r2SCAN gives Sc$_3$Cu$_3$SiSe$_8$ [P-4] an electron band mass of 0.65 m₀.
Measurements on PtS2 (P-3m1) find a = 3.544, c = 5.029 Å (CdI2 type). r2SCAN+rVV10 predicts that 1T-PtS2 [P-3m1] has a unit cell dimension a of 3.552 Å and a lattice constant c of 5.123 Å.
r2SCAN+rVV10 gives MoNbSi [Pnma] an average DOS within approximately ±0.4 eV of the Fermi level of 0.636 states/eV per atom.
PBEsol gives In$_5$Se$_6$ [C2/m] an average DOS within approximately ±0.4 eV of the Fermi level of 0.244 states/eV per atom.
PBEsol predicts that the (11-20) surface of Ta2VC2 [R-3m] (6.1 Å film) has an electron work function of 3.74 eV.
HSE12 predicts that the BiPd$_3$(100) surface [Pmma] (11.7-Å-thick slab) has an average DOS within approximately ±0.2 eV of the Fermi level of 0.348 states/eV per atom.
vdW-DF2 predicts that La-site Y (12-fold site) in Sn$_2$LaMg [I-42m] (1 out of 8) has an average DOS within approximately ±0.4 eV of the Fermi level of 0.336 states/eV per atom.
PBEsol predicts that Co-site Mn in HfCo$_2$Si$_2$ [I4/mmm] (1 out of 10) has an average DOS within approximately ±0.4 eV of the Fermi level of 0.604 states/eV per atom.
LDA predicts that D03 WTa3 [Fm-3m] has an average DOS within approximately ±0.4 eV of the Fermi level of 1.073 states/eV per atom.
PBEsol predicts that selenium-site antimony (Sb(Se)) (next to 1 Ge, 3 Li and 2 Zr) in Li2GeZrSe4 [P2/m, monoclinic] (1 in 16) has a substitutional energy of 2.27 eV.
AM05 predicts that W substituting for Ti in tetragonal SrTiO3 [I4/mcm] (1 in 8) (remark: doubtful: it includes the strain energy of another functional's geometry) has a substitutional energy of 3.47 eV.
MGGAC gives Al$_2$In$_3$B$_3$P$_8$ [P222] an electron band mass of 0.29 m₀.
r2SCAN gives the RhIr(110) surface [Pmmn] (11.0-Å-thick slab) a ⟨d$_{NN}$⟩ of 2.657 Å, a height difference between the highest and lowest nuclei in the film of 8.779 Å and a closest atom–atom distance of 2.634 Å.
LDA predicts that Ag-site Cd in Al$_6$Ag [R-3m] (1 out of 4) has an average DOS within approximately ±0.4 eV of the Fermi level of 0.351 states/eV per atom.
r2SCAN predicts that S-site Si in SnHgCu$_2$S$_4$ [I-42m] (6.25% Si doping) has a unit cell dimension a of 5.568 Å, a lattice constant c of 11.06 Å and a lattice volume change on a per-atom basis of 0.467 %.
r2SCAN predicts that a neutral Pb vacancy (next to 1 S and 5 Se) in Pb$_7$S$_2$Se$_3$Te$_2$ [P-1] (28-atom simulation cell, with respect to the elemental phases) has a formation energy of 2.39 eV.
rev-vdW-DF2 gives the Bi$_2$Rh$_2$Y(010) surface [Pmmn] (4.7-Å-thick slab) (remark: doubtful) an average DOS within approximately ±0.2 eV of the Fermi level of 0.667 states/eV per atom.
r2SCAN predicts that the TiWTa$_2$C$_4$(100) surface [I-4m2] (11.0-Å-thick slab) has an average DOS within approximately ±0.2 eV of the Fermi level of 0.339 states/eV per atom.
PBEsol gives a neutral Nb vacancy in Pd$_5$NbMg$_4$ [P4/mmm] (40-atom host supercell) an average DOS within approximately ±0.4 eV of the Fermi level of 0.386 states/eV per atom.
r2SCAN gives Sc2Mo2Cr7Co [Cmm2] (close pair) an average DOS within approximately ±0.4 eV of the Fermi level of 0.949 states/eV per atom and a pair binding energy (negative = bound) of -0.153 eV.
HSE06 predicts that Si-site Al (site 2 of 4) in Ni$_3$TiSi$_8$ [C2/m] (1 out of 24) has a substitutional energy of -0.90 eV.
r2SCAN predicts that the (100) surface of MnCr2TeO8 [Cmmm] (9.5 Å film) (remark: not the ground state; doubtful) has a surface energy γ of 1.00 J/m2.
HSEsol predicts that the Cu$_3$Si(0001) surface [P6$_3$/mmc] (4.1-Å-thick slab) has a calculated bandgap energy of 0.00 eV.
DSH predicts that OsSr$_2$H$_6$ [Fm-3m] has a calculated widest gap in the density of states around E$_F$ of 5.009 eV and a calculated energy separation between the highest filled and lowest empty states of 5.009 eV.